Mg2Pt3O8 (space group P63mc) by DFT-HSE06 -> theoretical Eg^dir 2.93 eV
Sr2ZnMoO6 (space group P21/c) by DFT-r2SCAN -> highest principal lattice thermal conductivity (LTC) at room temperature from an r2SCAN phonon BTE calculation 2.36 W/(m K)
Ba3SrTa2O9 (space group P63/mmc) by MPB, on r²SCAN with the gap of HSE06 -> minimum center-to-center spacing of two waveguides at a wavelength of 633 nm 1214 nm
Nb2Te9 (space group P-1), temperature: 300, bands: hse06, carriers: holes, doping: 19 by perturbation theory (r²SCAN) -> electronic dielectric constant supplied to AMSET 13.4